DFT results

We ran PBEsol on P21/c ZrO₂ (epitaxially strained to the (001) plane of the polar phase at +2% biaxial strain, in its own lowest-energy orientation) (remark: not checked against measurements) and found that its shortest pseudocubic lattice parameter is 5.147 Å, its pseudocubic lattice parameter b_pc, with a_pc ≤ b_pc ≤ c_pc is 5.152 Å and its longest cell edge in the pseudocubic setting is 5.362 Å.
When the H⁻ + Re channel in DEA to gaseous ReH is calculated with ωB97M-V//ωB97X-D3(BJ) (remark: not checked against measurements), the thermodynamic threshold energy at 0 K is 1.34 eV.